First-principles data

HSE gives an In substitutional on Ge in α-germanium selenide (atoms exchanged with reservoirs of the pure elements) (remark: not checked against measurements) a formation energy with Fermi level in mid gap of -0.21 eV.
r2SCAN with HSE06 band edges predicts that a Li substitutional on Hf in tetragonal hafnium oxide (atoms exchanged with reservoirs of the pure elements) (remark: not converged with the cell's size; not checked against measurements) has a formation energy with Fermi level in mid gap of 5.39 eV and a most stable charge with Fermi level in mid gap of -3 e.